First-principles data

* Ba4Co2Ag2CN (I4/mmm): HISS (remark: doubtful: the cell and its end members may not have kept one structure) energy of mixing ΔE_mix (reference states: Ba2CoAgN and Ba2CoAgC, both in space group P4/mmm) -25.61 meV per atom